{"formula": "CdSn2Te3", "sg": "I4/mmm", "case": "(100) surface, 8.8 Å film", "xc": "PET-MAD-S 1.6 (machine-learned potential)", "surface energy [J m⁻²]": 0.2}
{"formula": "ordered Ca3Ga0.5Al0.5(100) slab", "sg": "#139", "case": "10.5 Å thick", "xc": "HISS", "remark": "doubtful: it includes the strain energy of another functional's geometry", "surface energy [J m⁻²]": 0.5}
{"formula": "SrCaAuZn(010) slab", "sg": "#38", "case": "8.6 Å thick", "xc": "PBEsol+D3", "remark": "doubtful: it includes the strain energy of another functional's geometry", "surface energy [J m⁻²]": 1.0}
{"formula": "ScBiO3(100) slab", "sg": "#62", "case": "8.8 Å thick", "xc": "LDA", "remark": "doubtful: it includes the strain energy of another functional's geometry", "surface energy [J m⁻²]": 1.3}
{"formula": "Ag3Al", "sg": "C2/c", "case": "(001) surface, 11.7 Å film", "xc": "MACE-MPA-0 (machine-learned potential)", "surface energy [J m⁻²]": 0.7}
{"formula": "Ag2CdGeSeTe3", "sg": "Cm", "case": "(010) surface, 8.8 Å film", "xc": "PBEsol", "surface energy [J m⁻²]": 0.4}
{"formula": "HfPt2Cu(100) slab", "sg": "#139", "case": "7.9 Å thick", "xc": "MS-B86bl", "remark": "doubtful: it includes the strain energy of another functional's geometry", "surface energy [J m⁻²]": 2.4}
{"formula": "Li2S", "sg": "P63/mmc", "case": "(11-20) surface, 7.8 Å film", "xc": "LAK", "remark": "doubtful: it includes the strain energy of another functional's geometry", "surface energy [J m⁻²]": 0.5}
{"formula": "sodium zinc arsenate(100) slab", "sg": "#82", "case": "10.2 Å thick", "xc": "PBEsol", "surface energy [J m⁻²]": 0.6}
{"formula": "InAlBP3(010) slab", "sg": "#44", "case": "9.2 Å thick", "xc": "PBEsol", "surface energy [J m⁻²]": 0.8}
{"formula": "Sn3Se4(001) slab", "sg": "#12", "case": "12.4 Å thick", "xc": "PBEsol", "surface energy [J m⁻²]": 0.5}
{"formula": "Cs2Li3Br5", "sg": "C2/m", "case": "(010) surface, 6.5 Å film", "xc": "r2SCAN", "surface energy [J m⁻²]": 0.2}
{"formula": "K2CdSnS4(100) slab", "sg": "#5", "case": "7.1 Å thick", "xc": "r2SCAN+D3(BJ)", "surface energy [J m⁻²]": 0.4}
{"formula": "MgZrN2(101) slab", "sg": "#141", "case": "4.0 Å thick", "xc": "HSE06", "remark": "doubtful", "surface energy [J m⁻²]": 1.4}
{"formula": "V2WSi2(100) slab", "sg": "#127", "case": "12.9 Å thick", "xc": "PET-OMAD-S (machine-learned potential)", "surface energy [J m⁻²]": 2.6}
{"formula": "Sc6SiS5(010) slab", "sg": "#12", "case": "11.0 Å thick", "xc": "HSE06", "remark": "doubtful: it includes the strain energy of another functional's geometry", "surface energy [J m⁻²]": 1.0}
{"formula": "Mn2CoZn(110) slab", "sg": "#99", "case": "4.0 Å thick", "xc": "PBEsol", "surface energy [J m⁻²]": 2.4}
{"formula": "Y5NiAu4(110) slab", "sg": "#123", "case": "7.5 Å thick", "xc": "SevenNet-l3i5 (machine-learned potential)", "surface energy [J m⁻²]": 0.7}
{"formula": "ordered SrMg0.5Zn0.5(110) slab", "sg": "#225", "case": "11.2 Å thick", "xc": "TM", "remark": "doubtful: it includes the strain energy of another functional's geometry", "surface energy [J m⁻²]": 0.6}
{"formula": "Ti3Nb2(001) slab", "sg": "#139", "case": "14.5 Å thick", "xc": "HSE06", "remark": "doubtful: it includes the strain energy of another functional's geometry", "surface energy [J m⁻²]": 1.8}
{"formula": "Ba2SrAg(100) slab", "sg": "#62", "case": "4.2 Å thick", "xc": "r2SCAN+SOC", "remark": "doubtful: it includes the strain energy of another functional's geometry", "surface energy [J m⁻²]": 0.4}
{"formula": "CaVGe3(11-20) slab", "sg": "#194", "case": "6.1 Å thick", "xc": "r2SCAN", "remark": "doubtful: the cells may be in different spin or electronic states, so their differences needn't come from the stated change", "surface energy [J m⁻²]": 1.3}
{"formula": "ScAlTa2O8(100) slab", "sg": "#65", "case": "9.7 Å thick", "xc": "SOGGA", "remark": "doubtful: it includes the strain energy of another functional's geometry", "surface energy [J m⁻²]": 2.4}
{"formula": "ZrMoGe(010) slab", "sg": "#62", "case": "3.5 Å thick", "xc": "PBEsol", "surface energy [J m⁻²]": 2.3}